DFT results

| crystal | space group | case | theory | remark | result |
|---|---|---|---|---|---|
| Co<sub>3</sub>Sn<sub>2</sub> | R-3m | neutral Co<sub>Sn</sub> (6-fold site), 30-atom cell | PBEsol+DMFT | doubtful: the result may have an error that comes from the set-up or the analysis | largest paramagnetic-state d-shell local moment at long times 0.929 μB; largest unscreened (instantaneous) d-shell local moment 1.688 μB |
| Ir2B3 | P63/mmc | - | r2SCAN+D3(BJ)-ATM | - | electronic DOS in a window of about ±0.2 eV centered on the Fermi energy 0.214 states/eV per atom |
| AuCu3-type Pb<sub>3</sub>U | - | neutral V<sub>U</sub>, 32-atom cell, U-rich | DFT-PBEsol | not the ground state | defect formation energy -0.4 eV |
| Ga<sub>3</sub>RhSc<sub>2</sub> | P6<sub>3</sub>/mmc | - | DFT (r2SCAN) | - | electronic DOS in a window of about ±0.4 eV centered on the Fermi energy 0.542 states/eV per atom |
| As<sub>2</sub>Bi<sub>6</sub>S<sub>11</sub>Sb | Cm | middle pair | DFT-PBEsol | - | unit-cell parameter a 19.77 Å; cell length b 10.92 Å; c lattice constant 13.87 Å; minimum Sb–Sb separation 4.258 Å |
| Ag<sub>3</sub>C<sub>6</sub>K<sub>2</sub>N<sub>6</sub>Na | P-31m | neutral V<sub>N</sub>, 36-atom cell | PBEsol+D3(BJ) | doubtful: differences from other cells or methods may come from unequal k-meshes, smearings or other settings | largest atomic spin magnetic moment 1.114 μB |
| C<sub>5</sub>Mo<sub>6</sub> | C2/m | - | hybrid DFT (HSE06) | doubtful: it includes the strain energy of another functional's geometry | E<sub>f</sub> 0.1 eV per atom |
| infinite-layer SrCuO2 | P4/mmm | W substituting for Cu, 1 in 8 | r2SCAN+SOC | doubtful: it includes the strain energy of another functional's geometry | substitution energy -2.3 eV |